Formula, Case, Method, Remark, "Infrared intensity (per cell, field normal to the surface) [km/mol]"
amorphous SiO2 slab bearing 4.1 OH per square nanometer of surface, "band of the symmetric C-H stretch of CH2 bonded to C and N (2 modes per cell) at the reacting site after the step O-H* + SiMe3(NEt2) → O-SiMe2(NEt2)* + CH4, computational cell 1.5 nm² in area", r2SCAN+rVV10, "not checked against measurements; one small patch, and a learned potential made the glass; the product may have lower forms", 19